First-principles data

[MVS] CoPt2Ni (I4/mmm): DOS near EF (about ±0.2 eV) = 1.166 states/eV per atom, avg. Fermi velocity vF = 3.027 10⁵ m/s, spin polarization around the Fermi energy = -75.82 %, largest local magnetic moment (spin contribution) = 2.236 Bohr magnetons